Task: estimate the MS0 result for Au7CoSi2 (I4/mmm, #139) (in the unit cell of CoPt7Si2).
Answer: maximum spin magnetic moment on a single atom 2.232 Bohr magnetons

Q: What does TM give for SrReF6 (R-3m)?
A: The maximum spin magnetic moment on a single atom is 2.476 Bohr magnetons.